## Si2CN4 in Aea2, Si-site Pb (Pb_Si), with chemical potentials relative to the elements of 0 eV for Pb and -2.98 eV for Si
r2SCAN with HSE06 band edges results
remark: the host itself is unstable; the chemical potentials are unsure; not converged with the cell's size; not checked against measurements
formation energy in the 0 charge state with the Fermi level at the valence band maximum: 3.43 eV
formation energy in the -1 charge state with the Fermi level at the valence band maximum: 5.85 eV
formation energy in the -2 charge state with the Fermi level at the valence band maximum: 8.38 eV
midgap formation energy: 2.60 eV

## pristine MgO(100), etch step SF4(g) → F (on 1 Mg) + SF3 (on 2 Mg and 1 O), with the surface's Mg-O parted (SF4 breaking its S-F bond), 1.41 nm² cell
r2SCAN+rVV10 results
remark: not checked against measurements; a barrierless path may exist; the path starts from an adduct; the saddle covers only a later part of the step; the saddle covers only part of the step
reverse barrier: 0.09 eV

## wurtzite AlN in P63mc, O on N's site next to Si on Al's site, charge -1, spin 1/2, about Cs symmetry, nucleus: Al with 4 N at 1.88 to 1.90 Å, 3.26 Å from the atom with the most spin, mean of 2 alike
PBEsol on HSE06 geometries results
²⁷Al C_Q: 2.07 MHz
∫(ρ↑ − ρ↓) dV over the atom's Voronoi cell: 0.013 electrons

## Si in Fd-3m, Bi on Si's site at the perfect screw dislocation, Burgers vector 1/2⟨110⟩, line along ⟨110⟩, core structure: glide set, reconstructed with a double period, one defect per 15.4 Å of line
HSE06 on r2SCAN geometries results
remark: the same calculation in r2SCAN missed its lab check
E_b to the dislocation (E_b > 0 attractive), E_F − E_VBM = 0.22 eV: 0.39 eV
E_b to the dislocation (E_b > 0 attractive), E_F − E_VBM = 0.95 eV: 0.57 eV

## hexagonal La2O3 in P-3m1, La-site Zn (Zn_La), charge 0, spin 1/2, about Cs symmetry, nucleus: Zn with 4 O at 2.00 to 2.11 Å, part of the defect, 3.33 Å from the atom with the most spin
DD-PBE0 on HSE06 geometries results
remark: a lower, rearranged state exists
C_Q(⁶⁷Zn): 24.0 MHz
∫(ρ↑ − ρ↓) dV over the atom's Voronoi cell: -0.003 electrons

## glassy In2O3, In atom (with a share of the trapped electrons; neighbours O at 2.15, 2.20, 2.21 and 2.29 Å; nearest metal In at 2.78 Å; 3.07 Å from the defect) at interstitial H (charge -1; as a hydroxyl; nearest metals In at 2.5 Å, In at 2.6 Å, In at 2.7 Å, In at 2.9 Å and In at 3.0 Å)
r²SCAN results
remark: a learned potential made the glass; it may ionize in a larger cell; metals trap two of the electrons, and in HSE06 such forms are almost never as stable as charge +1
change in atomic-sphere s occupancy Δn_s (same atom, with the defect minus without): 0.16

## reaction Si3H8* → SiH3SiH2* + SiH3* on Ru/Si-terminated CsCl-type RuSi(110) precovered with 3.1 PF3 per nm², 0.97 nm² cell
rev-vdW-DF2 results
remark: not checked against measurements; an adsorbate has partly split; it may split as it lands
surface reaction energy ΔE, each adsorbate in its own cell: -1.08 eV

## amorphous Al2O3 bearing 7.2 OH groups per square nanometer, C atom (in C16H41HfN4; bonded to 3 H and C; one of 8 alike) of reacted Hf(NEt2)4 (turned into C16H41HfN4 (with H from the slab, on O)), coverage 0.45 per nm²
PBEsol ΔSCF on r2SCAN+rVV10 geometries results
remark: its lab check passed, but had no case like this; one small patch, and a learned potential made the glass; the surface is metastable, as it has a lower form; other products may be lower
binding energy E_b of the carbon 1s level with respect to the vacuum level of the surface without adsorbates (calibrated to one measured line): 289.84 eV